First-principles data

HSE06 gives C<sub>i</sub>–B<sub>Si</sub> in Si (charge 0, spin 1/2, about C2v symmetry, nucleus: Si with 1 C at 1.87 Å and 3 Si at 2.34 to 2.44 Å, 1.87 Å from the atom with the most spin, mean of 2 alike) (remark: the isotropic part lacks core polarization) a ²⁹Si principal hyperfine coupling constant (smallest in magnitude) of 27.6 MHz, a ²⁹Si principal hyperfine coupling constant (intermediate in magnitude) of 28.7 MHz and a ²⁹Si HF tensor principal value A<sub>ii</sub> (largest in magnitude) of 30.1 MHz.
r2SCAN+rVV10 gives TiO<sub>2</sub> (α-PbO<sub>2</sub> prototype, 8 f.u.) with 1 Ca-for-Ti and 2 Ta-for-Ti substitutions (most favorable arrangement found, C2 symmetry, no external stress) (remark: not checked against measurements; functionals give different forms of the α-PbO2-type cell; the α-PbO2-type cell's phonons weren't tested) a min(a, b, c) of 4.673 angstrom, a median cell edge length of 4.999 angstrom, a largest of the lattice constants a, b and c of 5.607 angstrom, a volume per f.u. of 32.73 Å^3 and a maximum displacement from an ideal lattice site of 0.36 angstrom.
r2SCAN+rVV10 predicts that the reaction O-H* + Mo(NtBu)2(NMe2)2 → O-Mo(NtBu)2(NMe2)* + HNMe2 (Mo(NtBu)2(NMe2)2 = bis(tert-butylimido)bis(dimethylamido)molybdenum) on hydroxylated monoclinic ZrO2(-111), with 4.5 bridging OH per nm² (1.33 nm² cell) has a d<sub>TS</sub>(H–N) of the bond formed in the reaction of 1.22 angstrom, a d<sub>TS</sub>(Mo–O) of the bond formed in the reaction of 2.15 angstrom, a d<sub>TS</sub>(O–H) of the bond cleaved in the reaction of 1.23 angstrom, a d<sub>TS</sub>(Mo–N) of the bond cleaved in the reaction of 2.13 angstrom, a lower limit on the imaginary-mode wavenumber at the TS of 428 cm^-1 and a zero-point energy correction to the transition-state energy relative to the separated reactants of 0.09 eV.
transition-state theory on rev-vdW-DF2//r2SCAN+rVV10 gives MoO2Cl2 adsorbed on a full inhibitor layer of benzaldehyde (bound by benzaldehyde → C7H5O* + ½ H2; 2.0 per nm²), less one molecule per cell, on bare Mo(110) (1.54 nm² cell) (remark: not checked against measurements; with estimated vibrations) an Arrhenius E<sub>des</sub> for intact molecular desorption at 400 °C of 4.32 eV, a log10 of the rate constant for non-dissociative desorption in s⁻¹ at 250 °C of -23.5, a log10 of the rate constant for non-dissociative desorption in s⁻¹ at 400 °C of -14.2 and a log10 of the rate constant for non-dissociative desorption in s⁻¹ at 550 °C of -8.3.
ωB97X-D3(BJ) gives the activated complex in the gas-phase protolytic reaction between RuCl₄ and CH₃OH that yields Ru(CH₃O)Cl₃ and HCl (singlet path) a r_Ru–Cl (breaking bond) of 2.49 angstrom, a Mayer bond order (MBO) of the Ru–Cl bond being broken of 0.58, a r_H–O (breaking bond) of 1.23 angstrom, a Mayer bond order (MBO) of the H–O bond being broken of 0.37, a forming Ru–O bond length of 1.87 angstrom and a Mayer bond order (MBO) of the Ru–O bond being formed of 0.75.
r2SCAN predicts that Si on In's site next to interstitial O in bixbyite In2O3 (Ia-3) (charge -1, on the In site with 6 O at 2.13 to 2.23 Å, atom: O with 1 Si at 1.63 Å and 3 In at 2.15 to 2.37 Å, part of the defect) has a ground-state partial charge on oxygen from Bader analysis of -1.47 e and a change in O Bader charge relative to the perfect crystal of -0.18 e.
r2SCAN ΔSCF predicts that P on Ge's site next to interstitial O in zinc-blende SiGe (F-43m) (an ordered alloy, charge +1, atom: O with 1 Si at 1.60 Å and 1 Ge at 1.81 Å, part of the defect) (remark: such values missed their lab check; one k-point can split like atoms by about 0.3 eV) has an O 1s core-level binding energy shift relative to interstitial O in charge state 0 of 0.46 eV, an initial-state contribution to the O 1s core-level shift relative to interstitial O in charge state 0 of 0.47 eV and a final-state relaxation contribution to the O 1s BE shift (reference: O interstitial at charge 0) of -0.01 eV.
LC-ωPBE-D3(BJ)/SMD//B3LYP-D4 gives aqueous Si–N cleavage of the Si(NH<sub>2</sub>)<sub>3</sub>-N(SiH<sub>3</sub>)<sub>2</sub> cluster model of SiN_x with water as the reactant and H<sub>3</sub>PO<sub>4</sub> as the promoter (extra explicit waters: 3, etchant: 1 M, mechanism: associative) (remark: this method missed its lab check) a Gibbs energy of the fourth transition state relative to the separated reactants (Si-O forms and H transfer, 25 °C) of -18.2 kJ/mol, a ΔG of adduct intermediate IM4 with respect to the separate reactants at 25 °C of -92.7 kJ mol⁻¹, a free energy ΔG at 25 °C of transition state 5 (transfer of hydrogen) relative to the free reactants of -58.4 kJ mol⁻¹, a G(fifth intermediate, adduct) − G(separated reactants) at 25 °C of -63.6 kJ mol⁻¹, a ΔG(TS6, Si–N cleavage) vs. separated reactants at 25 °C of -29.8 kJ mol⁻¹ and a ΔG of the product complex vs. separated reactants (25 °C) of -93.8 kJ mol⁻¹.